First-principles data

crystal, space group, functional, remark, highest polar longitudinal frequency [cm-1], experiment
L21 Fe2NbAl, -, r2SCAN meta-GGA, -, 383, -
Ca2Mo3O8, "P-1, triclinic", r2SCAN+U and HSE06, -, 739, -
FeSO3, "R-3, rhombohedral", r2SCAN+U and HSE06, -, 994, -
BaYCuS3, "Cmcm, orthorhombic", r2SCAN meta-GGA, -, 333, -
SrSn4(PO4)6, "R-3, rhombohedral", r2SCAN meta-GGA, -, 1259, -
h-BN-type MgO, -, r2SCAN meta-GGA, -, 718, "MgO (NaCl type, Fm-3m): zone-centre LO phonon = 718 cm⁻¹"
Y5Ru2O12, C2/m, r2SCAN and HSE06, -, 750, -
BiTeCl, P63mc, r2SCAN and r2SCAN+rVV10, -, 191, -
Ba2CaCu2ZnO6, "P4/mmm, tetragonal", r2SCAN and HSE06, -, 816, -
Ba4In2Te2Se5, "P4/mbm, tetragonal", r2SCAN and r2SCAN+rVV10, -, 239, -
Ca4Ru6O19, "I23, cubic", r2SCAN and HSE06, -, 708, -
orthorhombic Y2W3O12, "Pbcn, orthorhombic", r2SCAN meta-GGA, -, 1008, -
SiSeS, "P21/c, monoclinic", r2SCAN and r2SCAN+rVV10, -, 599, -
ZnC4N6, "Pnma, orthorhombic", r2SCAN and r2SCAN+rVV10, has imaginary modes, 2369, -
Sb4O5Br2, P21/c, r2SCAN meta-GGA, -, 857, -
ABW-type CsAlSiO4, -, r2SCAN meta-GGA, -, 1162, -